V_O near the orthorhombic Hf0.5Zr0.5O2(100)/amorphous SiO2 interface, 1.8 Å into orthorhombic Hf0.5Zr0.5O2 from interface 2, site bonded to 1 Hf + 2 Zr
functional: TASK
remark: one site in one model; the same calculation in HSE06 missed its lab check
position of the +1/0 level above the valence-band top of orthorhombic Hf0.5Zr0.5O2: 3.63 eV
position of the 0/-2 level above the valence-band top of orthorhombic Hf0.5Zr0.5O2: 4.52 eV